Computed values

We ran revM06 on SrLaPSe (space group R3m) (-0.8% biaxial strain in the (0001) plane) and found that its calculated min. direct gap is 3.219 eV.
We ran HSE on YAP (yttrium monoaluminate) (P = 3 GPa) and found that its calculated min. direct gap is 7.403 eV.
When tetragonal Na2HgO2 (space group I4/mmm, No. 139) (-0.5% uniaxial strain parallel to [100]) is calculated with B3LYP, the calculated min. direct gap is 3.442 eV.
We ran HSE on thortveitite-type Sc2Ge2O7 (space group C2/m) (-0.75% biaxial strain in the (100) plane) and found that its calculated min. direct gap is 6.425 eV, its total energy per atom referenced to zero strain is 0.931 meV per atom and its avg. in-plane stress (+ = tension) is -1.601 GPa.